formula & space group & case & functional & remark & work function [eV] \\
\hline
cubic SnNb$_4$Se$_8$ & F$\bar{4}$3m & (001) slab, 5.3 Å film & GGA-PBEsol & - & 4.83 \\
tetragonal MnHf$_2$B$_2$ & P4/mbm & (101) slab, 7.3 Å film & r²SCAN & - & 3.61 \\
hexagonal Ga$_3$RuSr$_2$ & P6$_3$/mmc & (10$\bar{1}$0) slab, 5.0 Å film & GGA-PBEsol & - & 2.36 \\
IrCo3Ni & R3m & (11-20) surface, 6.4 Å film & LDA & - & 4.44 \\
tetragonal In$_4$IrSc$_5$ & P4/mmm & (110) slab, 8.9 Å film & HSE & doubtful & 3.93 \\
tetragonal PtGdSi & I4$_1$md & (110) slab, 11.6 Å film & r²SCAN & - & 3.83 \\
monoclinic Ni$_3$Pt$_2$Fe$_2$ & C2/m & (100) slab, 8.1 Å film & r²SCAN & - & 4.58 \\
Ba3FeSb2O6 & P-3m1 & (10-10) surface, 10.0 Å film & vdW-DF & not the ground state & 2.60 \\
tetragonal GaNi$_2$Pt & I$\bar{4}$m2 & (100) slab, 3.7 Å film & optB88-vdW & - & 4.84 \\
tetragonal MgCa$_5$ & P4/mmm & (110) slab, 11.1 Å film & LDA & - & 2.74 \\
SrRhSn & P4/nmm & (100) surface, 13.4 Å film & r²SCAN & - & 3.11 \\
TiNb & - & (110) film, about 10 Å thick & LDA & - & 4.46 \\
NbAu2 & P6/mmm & (11-20) surface, 4.6 Å film & r²SCAN & - & 4.99 \\
trigonal NiCo$_5$Fe$_6$ & P$\bar{3}$m1 & (10$\bar{1}$0) slab, 6.9 Å film & r²SCAN & - & 4.14 \\
Ti4InGeN2 & P-6m2 & (11-20) surface, 6.0 Å film & r2SCAN+SOC & - & 3.63 \\
monoclinic Sn$_2$Au & C2/c & (001) slab, 6.4 Å film & r²SCAN & - & 4.40 \\